Task: estimate the transition-state theory on rev-vdW-DF2//r2SCAN+rVV10 result for the reaction [C4H10O3Si]H* + Ru(EtCp)2 → [C4H10O3Si]Ru(EtCp)* + EtCpH (Ru(EtCp)2 = bis(ethylcyclopentadienyl)ruthenium) at a full inhibitor layer of butyltrihydroxysilane (bound by Si(nBu)(OH)3 → SiC4H11O3* + H*; 2.8 per nm²), less one molecule per cell, on SiOCH model surface of methylated a-SiO$_2$ (2.8 Si-CH$_3$/nm², 1.4 OH/nm²) (1.45 nm² cell, gas at 10 Pa) (remark: not checked against measurements; an unconfirmed saddle; one patch of a glass that a learned potential made; the separated products may be too high; the slab may have a lower form; with estimated vibrations).
Answer: log10(net TOF / s⁻¹) at 150 °C, without competing reactions -16.4, log10(net TOF / s⁻¹) at 250 °C, without competing reactions -12.4 and log10(net TOF / s⁻¹) at 350 °C, without competing reactions -9.9